| compound | symmetry | case | functional | surface energy [J/m2] |
|---|---|---|---|---|
| (001)-oriented CaFe2O4-type BaGd2O4 surface | - | - | DFT-r2SCAN | 0.85 |
| (0001)-oriented hexagonal Co1 Mn3 Sc2 surface | P63/mmc, no. 194 | ISPIN = 1 | DFT-PBEsol | 2.47 |